We ran r2SCAN meta-GGA on the bcc Mo Σ5 (310)[001] symmetrical tilt grain boundary containing Ta (boundary loaded with 1.27 solute atoms per nm²) (remark: this method missed its lab check; the solute's site lies off the boundary plane) and found that its segregation energy from its most stable site in bulk Mo (negative if bound) (most stable site) is 0.03 eV.